Within GW (G0W0@r²SCAN), In2GeSe in I-42d (start: r²SCAN) is found to have a calculated Eg of 0.4 eV.